DFT-PBE run on gray tin (tin) (remark: doubtful) finished: DOS within ~0.2 eV of EF = 0.078 states/eV per atom